Calculated properties

According to HSE06, Mg substituting for In (site 1 of 3) in IrIn6 [P4/mmm] (1 in 24) has a substitution energy E_sub of -0.38 eV.